We ran HSE06 hybrid DFT on a Sc-for-Ga substitution paired with a Ga interstitial in hexagonal gallium nitride (remark: Sc_Ga–Ga_i(+3) has rearranged away from the named sites; shallow levels aren't counted) and found that its maximum stable charge is 3 e.